Calculated properties

reduced-density amorphous InGaZnO4 (ρ = 5.24 g cm⁻³), O atom (bonded to 1 In, 1 Ga and 1 Zn; 3.90 Å from the defect) at interstitial H (charge +1; as a hydroxyl; nearest metals In at 2.8 Å, Zn at 2.9 Å, In at 3.0 Å, Zn at 3.0 Å and In at 3.1 Å) | HSE06 on r2SCAN geometries (remark: such values missed their lab check; a learned potential made the glass; includes a lasting rearrangement of the glass) | electric quadrupole coupling constant C_Q of the O-17 nucleus 6.16 MHz